DFT-PBE run on As4Li4NiPd (C2/m), +1% biaxial strain parallel to (001) finished: electronic density of states near the Fermi level (within about 0.2 eV) = 0.197 states/eV per atom
DFT-HSE06 run on HfZr3O8 (C222), +1.5% biaxial strain in the (001) plane finished: theoretical electronic band gap = 5.61 eV